Computed values

intermetallic V4Mo2MnFe (Pmm2) / r2SCAN / volume 13.0 Å³/atom
Y2Ni2AlGa3 (Cm) / PBEsol / volume 16.9 Å³/atom